* monoclinic HfO2 (P21/c), W on Hf's site, charge +1, spin 1/2, about C1 symmetry, nucleus: Hf with 7 O at 2.03 to 2.24 Å, 3.3 Å from the atom with the most spin: PBEsol on HSE06 geometries (remark: hardly checked against measurements for such a metal; the isotropic part lacks core polarization) ¹⁷⁷Hf isotropic hyperfine parameter a_iso 11.0 MHz, axial part (A∥ − A_iso)/2 of the ¹⁷⁷Hf hyperfine tensor 0.54 MHz